Computed values

Crystal & Space group & Method & Volume per atom [Å3/atom] \\
\hline
NiCu$_3$ & P-6m2, hexagonal & r2SCAN & 11.2 \\